Calculated properties

DFT (PBE) run on Al2NP [R3m], (11-20) surface, 3.5 Å film finished: E_vac − E_CBM = 3.2 eV
DFT (PBE) run on V2MoO8, 2D sheet (remark: doubtful) finished: E_vac − E_CBM = 7.2 eV
DFT (PBE) run on ordered W0.5Mo0.5C (1 0 0) [#44], 7.3 Å film finished: work function φ = 4.4 eV
r2SCAN meta-GGA run on InGaAl2N4 [I-4], (100) surface, 11.3 Å film finished: average nearest-neighbor distance = 1.883 Å, extent of the slab's atomic coordinates along the surface normal = 10.59 Å, min. internuclear distance = 1.510 Å